Calculated properties

Within PET-MAD-S 1.6 (machine-learned potential), a neutral Ge vacancy (site 11 of 11) in Ge11Si [P1] (24-atom cell, Si-rich) is found to have a formation enthalpy of 2.60 eV. $\mathrm{V_{Li}}^{0}$ in hexagonal NaLiO [P6$_{3}$/mmc] (24-atom cell, chemical potentials of the pure elements) was studied in PBE+D3(BJ) (remark: doubtful: it includes the strain energy of another functional's geometry), where its formation enthalpy equals 3.28 eV. A neutral O vacancy (next to 1 Nb) in ScPb2NbO6 [Amm2] (30-atom cell, from the pure elements) was studied in PBE (remark: doubtful: it includes the strain energy of another functional's geometry), where its formation enthalpy equals 4.89 eV. $\mathrm{V_{O}}^{0}$ (site 3 of 6) in monoclinic WO$_{3}$ [P2$_{1}$/c] (O-rich case, periodic cell with 32 atoms) was studied in PBEsol, where its formation enthalpy equals 4.32 eV.